Computed values

Sc3RhCo2Ge3 (#38), (010) face, 22.1 Å thin film
functional: DFT-r2SCAN
surface energy: 2.13 J/m2

Cu3BiS4 (#31), (010) face, 13.0 Å thin film
functional: BEEF-vdW
remark: doubtful: it includes the strain energy of another functional's geometry
surface energy: 0.27 J/m2

Ir2NiGe4 (#12), (110) face, 10.1 Å thin film
functional: DFT-PBEsol
surface energy: 1.55 J/m2

BaCa3Se4 (#123), (110) face, 12.2 Å thin film
functional: MACE-MPA-0 (machine-learned potential)
surface energy: 0.25 J/m2